First-principles data

Ti-Mo-Sn compound TiMo₂Sn in Ama2
functional: r²SCAN
cell volume per atom: 16.7 Å³/atom

potassium silver telluride KAgTe in P6̄m2
functional: r²SCAN
cell volume per atom: 32.5 Å³/atom